According to PBEsol on HSE06 geometries, the Ge–Li complex (Ge_Al–Li_Al) in wurtzite aluminium nitride (charge +1, spin 1, about C1 symmetry, nucleus: Ge with 4 N at 1.82 to 1.89 Å, part of the defect, 5.01 Å from the atom with the most spin) (remark: the ground state is unsure) has an e²qQ/h of ⁷³Ge of 21.7 MHz and an atomic spin population (Voronoi partitioning) of 0.000 electrons.
According to DD-PBE0 on r2SCAN geometries, amorphous Ta3N5 with one added Sn atom (+4 charge state, Fermi level at the middle of the gap, averaged over supercells using the most stable site in each) (remark: not checked against measurements; a learned potential made the glass) has a solution energy relative to a free Sn atom of -4.35 eV.
At the HSE06 level, a Si vacancy near the interface of SiO2 on relaxed Si0.5Ge0.5(001) (1.8 Å into the Si0.5Ge0.5 from interface 2, at a site bonded to 1 Ge + 1 O + 2 Si) (remark: one site in one model; the defect moves or rebonds away from this site) shows a total spin moment in charge state +1 of 1 μB, a d_min(O-Si) across the vacancy, q = +1 of 1.66 angstrom and a largest Hirshfeld atomic magnetic moment, on Ge, in charge state +1 of 0.50 μB.
According to HSE06, the N–Sn complex (N_Ge–Sn_Ge) in diamond-cubic germanium (Fd-3m, no. 227) (total spin moment of 0 μB in the +1 charge state and 1 μB in the 0 charge state) (remark: such values missed their lab check) has a spectral width of the emission at T = 0 K (e⁻ capture, initial q = +1) of 0.05 eV and a photoluminescence linewidth at 0 K for recombination of a valence-band hole with the defect in charge state 0 of 0.06 eV.